orthorhombic intermetallic Ba3Sr3Ag4 (Amm2, no. 38) | r2SCAN | spectral width of the indefinite-permittivity range: 0.00 eV | absorptive part ε_2 of the interband dielectric function averaged from 800 to 2500 nm: 35
GdPt2Sn (P63/mmc) | r2SCAN | spectral width of the indefinite-permittivity range: 0.00 eV | absorptive part ε_2 of the interband dielectric function averaged from 800 to 2500 nm: 26
rhombohedral intermetallic BaAg3 (R-3m, no. 166) | r2SCAN | spectral width of the indefinite-permittivity range: 0.00 eV | absorptive part ε_2 of the interband dielectric function averaged from 800 to 2500 nm: 34
ScNiRhSi3 (I4/mmm) | r2SCAN | spectral width of the indefinite-permittivity range: 0.00 eV | absorptive part ε_2 of the interband dielectric function averaged from 800 to 2500 nm: 32
MgCu9In2 (R-3m) | r2SCAN | spectral width of the indefinite-permittivity range: 0.00 eV | absorptive part ε_2 of the interband dielectric function averaged from 800 to 2500 nm: 41
tetragonal La2IrZnC (lanthanum iridium zinc carbide) (P4/mmm, no. 123) | r2SCAN | spectral width of the indefinite-permittivity range: 0.00 eV | absorptive part ε_2 of the interband dielectric function averaged from 800 to 2500 nm: 32
orthorhombic intermetallic BaRh2In5 (Immm, no. 71) | r2SCAN | spectral width of the indefinite-permittivity range: 0.00 eV | absorptive part ε_2 of the interband dielectric function averaged from 800 to 2500 nm: 35
monoclinic LiSbSn2Te4 (P2/m, no. 10) | r2SCAN+rVV10 | spectral width of the indefinite-permittivity range: 0.00 eV | absorptive part ε_2 of the interband dielectric function averaged from 800 to 2500 nm: 52